[CCSD(T)//PBE0-D3(BJ)] the gas-phase reaction Rh(allyl)(CO)2 + NH3 → Rh(NH2)(CO)2 + propene (remark: not checked against measurements; the saddle lies below the separated products; the barrier from the reactants' complex may be much higher): activation enthalpy at 298 K (one step, from separated reactants) = 82.7 kJ/mol
[optB88-vdW//rev-vdW-DF2] reaction 2 Co(acac)2(g) + 9 AlH3(N(CH3)3)(g) → Co2Al9(s) + 5 N(CH3)3(g) + 4 CH3CHCH2(g) + 4 C2H4(g) + 4 HCN(g) + 8 CO(g) + 47/2 H2(g), acac: acetylacetonate (remark: this method missed its lab check, putting depositions too far uphill): electronic reaction energy = 19.71 eV, reaction free energy with each gas at 1 bar (200 °C) = -9.04 eV, reaction free energy with each gas at 1 bar (300 °C) = -14.20 eV, reaction free energy with each gas at 1 bar (400 °C) = -19.39 eV
[rev-vdW-DF2] Ir(acac)3 adsorbed on Ir(111) precovered with 1.9 acac per nm², 1.61 nm² cell, acac: acetylacetonate (remark: this method missed its lab check on clean surfaces; it binds differently on the clean surface): change in adsorption energy from the clean surface (positive if weaker) = 1.17 eV
[r2SCAN+rVV10] a-SiC:H with 42 at.% H (modeled as Si40C44H60), reaction Si-Si + H2O → Si-OH + H-Si of one molecule with one Si-Si bond, at one 2.41 Å bond picked as typical, with the attacked Si bonded to 3 C and 1 Si, and the leaving Si to 3 C and 1 Si at angles of 100°, 104° and 118° to the bond, in the product (remark: the glass is a bond-switching model): Bader charge of the attacked Si = 2.81 e, Bader charge of the leaving Si = 2.73 e, Bader charge of the molecule's O = -1.43 e, Bader charge of the transferred H = -0.68 e
[PBE0-D3(BJ)/SMD//B3LYP-D4] In–Sb bond cleavage in InCl2(H2O)-SbH2 (a cluster model of InSb) by HCl in aqueous solution, extra explicit H2O: 3, etchant: 1 mol/L, preassociated, pathway: metal binds incoming ligand first (remark: this method missed its lab check; in ωB97M-V/SMD it lies below a neighboring minimum, so is no barrier from that side; includes the metal's uptake of water; the metal may hold too few waters): Gibbs energy of the third transition state relative to the separated reactants (In-Sb breaks, 25 °C) = 33.5 kJ/mol
[r2SCAN] wurtzite-type GaN with calcium substituted on 8.33% and silicon on 8.33% of the cation sites, σ = 0, monodomain, single SQS configuration, Ga40Ca4Si4N48 (remark: not checked against measurements): piezoelectric constant e33 = 0.73 C/m², piezoelectric constant e31 = -0.37 C/m², piezoelectric constant e15 = -0.31 C/m², piezoelectric constant e31,f of a clamped film = -0.59 C/m²
[r2SCAN] In-Ga-O in the amorphous phase (In:Ga at. ratio 1:2), Ga atom (bonded to 4 O; 2.62 Å from the defect) at interstitial H (charge +1; as a hydroxyl; nearest metals Ga at 2.4 Å, In at 2.5 Å, Ga at 2.6 Å, In at 2.7 Å and Ga at 2.8 Å) (remark: not checked against measurements; a learned potential made the glass; without the cell's charged background, about 0.2 eV higher per unit of positive charge; with the core hole its sign may differ): initial-state Ga 1s binding-energy shift (relative to its element's mean in the defect-free film) = -0.38 eV, initial-state Ga 1s binding-energy shift (relative to the same atom without the defect) = 0.05 eV
[ωB97M-V//ωB97X-D3(BJ)] gas-phase SiHClI fragmenting into SiHCl and atomic iodine (remark: not checked against measurements): bond dissociation energy at 0 K = 1.71 eV
[r2SCAN+rVV10] a free-standing (110) film of 3 cation layers cut from cubic (fluorite, Fm-3m) CeO2, bare (remark: not checked against measurements): surface stress along the cell's 5.43 Å edge (positive if tensile) = -0.06 N/m, surface stress perpendicular to the cell's 5.43 Å edge (positive if tensile) = 4.23 N/m, magnitude of the shear surface stress along the cell's 5.43 Å edge = 0.01 N/m
[r2SCAN with HSE06 band edges] corundum-type Ga2O3, Cr_Ga defect (remark: this method missed its lab check on levels): zero phonon line (electron capture at charge +1) = 2.73 eV, relaxation energy (electron capture at charge +1) = 0.95 eV, mean phonon energy (electron capture at charge +1) = 77 meV, lower bound on the Huang Rhys factor (electron capture at charge +1) = 12.3, classical barrier to nonradiative capture (electron capture at charge +1) = 0.84 eV, emission width at 300 K (electron capture at charge +1) = 0.67 eV
[B2GP-PLYP-D3(BJ)//ωB97X-D3(BJ)] gaseous AlEt3, name: triethylaluminium: vertical ionization energy = 8.95 eV, adiabatic ionization energy = 8.16 eV
[HSE06] molecular O2 at an interstitial site in a-In-Ga-O (In:Ga atomic ratio 1:5), site beside a cavity, triplet O2 when q = 0, no metal–O bond at either end, n-type limit with EF at the CBM, vs. O2 gas (remark: a learned potential made the glass; not checked against measurements, and a related check on crystals missed; without dispersion; one site in one model): formation energy (charge 0) = 0.93 eV, formation energy (charge -1) = -0.15 eV
[HSE06] diamond cubic Si [Fd-3m], Ce on Si's site (remark: not converged with the cell's size; a charge may not be stable; unreliable, as a larger cell changes the relaxation energy greatly; not checked against measurements): mean phonon energy (hole capture at charge 0) = 28 meV
[r2SCAN] 4H-SiC [P63mc], H_i-Sc_Si pair, 4H polytype, charge -2, Cs symmetry, local vibrational mode: the 2nd highest of 3: share of the mode's kinetic energy (on the defect's H) = 0.92, share of the mode's kinetic energy (on a C 2.25 Å from the defect's H) = 0.03, angle of the motion from the c axis (for the defect's H) = 23 degrees
[LAK ΔSCF on r2SCAN geometries] amorphous phase of In-Ga-Zn-O with 2:1:1 cation stoichiometry, In atom (with a share of the trapped electrons; neighbours O at 2.09, 2.13, 2.18 and 2.41 Å; nearest metal In at 2.86 Å; 1.47 Å from the defect) at an O vacancy (charge 0; the missing O was bonded to 3 In and 1 Ga; nearest metals In at 1.5 Å, In at 1.9 Å, Ga at 2.4 Å, In at 2.8 Å and Zn at 3.2 Å) (remark: not checked against measurements; a learned potential made the glass; includes a lasting rearrangement of the glass): core-level In 3d binding-energy shift (relative to its element's mean in the defect-free film) = -0.23 eV
[PBEsol ΔSCF on r2SCAN+rVV10 geometries] Mo(110), with half a layer of O in threefold hollows (2×1), O atom (bonded to C and Hf; one of 2 alike) of intact adsorbed Hf(OMe)4, coverage 0.89 per nm² (remark: its lab check passed, but had no case like this; the hole is probably overscreened in this small cell): core-level O 1s binding energy (from the Fermi level, calibrated to one measured line) = 531.47 eV
[transition-state theory on optB88-vdW//r2SCAN+rVV10] clean tungsten (110) surface, (2,4-dimethylpentadienyl)(ethylcyclopentadienyl)ruthenium adsorbed, surface cell area 1.13 nm², p = 10 Pa (remark: not checked against measurements; crowded by its periodic images; the adsorbed molecule has a nearly broken bond): log10 of the equilibrium fractional coverage by the intact molecule, ignoring reactions (250 °C) = 0.0
[transition-state theory on HSE06-D3(BJ)//r2SCAN+rVV10] a-SiO2 with a surface OH coverage of 4.1 per nm², reaction O-[C3H9Si]* + MoO2Cl2 → O-MoOCl2(O[C3H9Si])* at a full inhibitor layer of hexamethyldisilazane (bound by SiMe3(NHSiMe3) + H* → SiC3H9* + SiC3H11N; 2.8 per nm²), surface cell area 1.45 nm², p = 10 Pa (remark: not checked against measurements; one patch of a glass that a learned potential made; the slab has a lower form; with estimated vibrations): log10 of the rate constant of the reaction from the adsorbed state in s⁻¹ (400 °C) = 0.0
[RPBE on rescaled rev-vdW-DF2 geometries] Ag substituting for one Ta atom at a depth of 4.2 Å in Si-terminated TaSi2(10-12) (remark: the same calculation in rev-vdW-DF2 missed its lab check on pure metals): substitution energy (Ag taken from solid Ag, Ta returned to solid Ta) = 3.70 eV
[r2SCAN] InP [F-43m], compressed along the [100] axis, cell otherwise free to relax: Young's modulus (at small strain) = 60 GPa
[ωB97X-D3(BJ)] reactant complex for MoCl5 + cyclo[OSiH2OSiH2] → Mo(OSiH2OSiH2Cl)Cl4 in the gas phase, doublet; second reactant: a molecular model of a siloxane ring of two Si; surface modeled: silica: entropy at 298 K and 1 bar relative to the separated reactants = -162.2 J/(mol K), total Hirshfeld charge on the first reactant's atoms = -0.07 e, net spin population on the first reactant's atoms = 1.00
[DD-PBE0 on HSE06 geometries] β-Si3N4, V_N defect, q = +2, S = 1/2, 3-fold coordinated N site with a mean Si–N distance of 1.73 Å, approximate Cs symmetry (remark: this charge is never the stable one): net spin on all the N atoms = 0.35 electrons, net spin on all the Si atoms = 0.65 electrons
[r2SCAN] amorphous In-Ga-Zn oxide (In:Ga:Zn = 3:1:1), O atom (bonded to 3 In; 3.66 Å from the defect) at interstitial H (charge -1; as H on metal; nearest metals In at 1.8 Å, In at 2.2 Å, Ga at 2.6 Å, In at 2.8 Å and In at 3.4 Å) (remark: not checked against measurements; a learned potential made the glass; usually not the lowest form at this charge; includes a lasting rearrangement of the glass; without the cell's charged background, about 0.2 eV higher per unit of positive charge; with the core hole its sign may differ): initial-state O 1s binding-energy shift (relative to its element's mean in the defect-free film) = -0.01 eV, initial-state O 1s binding-energy shift (relative to the same atom without the defect) = 0.01 eV
[r2SCAN+rVV10] CH2F2 adsorbed on the hydroxylated monoclinic HfO2 (-111) surface (2.3 terminal OH/nm² and 2.3 bridging OH/nm²), non-dissociative adsorption, θ = 0.76 nm⁻²: deformation energy of the surface = 0.06 eV, deformation energy of the adsorbate = 0.04 eV, interaction energy of the deformed adsorbate and surface = -0.87 eV, nonlocal dispersion term of the adsorption energy = -0.21 eV, zero-point energy change on adsorption = 0.04 eV, highest harmonic wavenumber of the adsorbate = 3180 cm-1
[PBEsol on r2SCAN geometries] monoclinic HfO2(010) between Pt(111) electrodes, model's 11 Pt atoms bonded to nine Pt and one Hf in the electrode in a stack (remark: atoms' shifts narrowly missed their lab check; one small model of the interface): mean initial-state Pt 4f binding-energy shift (relative to the mean line inside the electrode) = -0.31 eV, lowest initial-state Pt 4f binding-energy shift (relative to the mean line inside the electrode) = -0.52 eV, highest initial-state Pt 4f binding-energy shift (relative to the mean line inside the electrode) = -0.19 eV
[HSE06] oxygen vacancy (V_O) in amorphous indium gallium zinc oxide with In:Ga:Zn = 10:1:1, Δμ = 0 relative to ½O2, EF = CBM, sample 5 with 177 atoms (remark: a learned potential made the glass; not checked against measurements): lowest formation energy plus long-range migration barrier (charge +2) = 2.35 eV
[rev-vdW-DF2] reaction Ru(acac)* + O* → Ru* + CH3C(O)2CHC(CH3)O* on Ru(0001), acac: acetylacetonate (remark: this method puts whole depositions too far uphill): reaction energy (each species adsorbed separately) = 0.95 eV
[rev-vdW-DF2] TiBr4 adsorbed on bare Cu(111), coverage 1.14 per nm², intact (remark: the same calculation in r2SCAN+rVV10 missed its lab check): adsorption energy (negative if bound) = -1.40 eV
[LAK ΔSCF on r2SCAN geometries] amorphous phase of In-Ga-Zn-O with 1:1:2 cation stoichiometry, In atom (neighbours O at 2.02, 2.06 and 2.06 Å; H at 1.79 Å; nearest metal Ga at 3.16 Å; 1.79 Å from the defect) at an O vacancy holding two H (charge 0; as two H on metals; the missing O was bonded to 1 In, 1 Ga and 2 Zn; nearest metals In at 1.9 Å, Zn at 2.4 Å, Zn at 2.4 Å, Ga at 2.7 Å and Zn at 3.4 Å) (remark: not checked against measurements; a learned potential made the glass; includes a lasting rearrangement of the glass): core-level In 3d binding-energy shift (relative to its element's mean in the defect-free film) = 0.54 eV
[CCSD(T)//ωB97X-D3(BJ)] the gas-phase dissociative ionization e⁻ + SnBr3I → SnBr3⁺ + I + 2 e⁻ (remark: not checked against measurements): thermochemical threshold energy at 0 K = 10.57 eV
[HSE06 ΔSCF on r2SCAN geometries] 2H-WS2 [P63/mmc], Cl on S's site next to a vacancy of S, 2H polytype, at the measured lattice, charge +1, atom: W with 4 S at 2.39 Å and 1 Cl at 2.43 Å, 2.4 Å from the defect (remark: such values missed their lab check, which had only other elements): core-level W 4f binding-energy shift (relative to the perfect crystal) = 0.66 eV
[r2SCAN + T-matrix and Boltzmann transport] cubic GaAs, Pt_Ga defect, q = -1, n_def = 1 × 10²⁰ cm⁻³, no scattering by free carriers (remark: this method missed its lab check on dopants that give free carriers; rough, as its electronic state depends on the k-points; sensitive to a small gap between the defect's levels): lattice thermal conductivity at 300 K (with only the defect's mass change) = 25.8 W/(m K)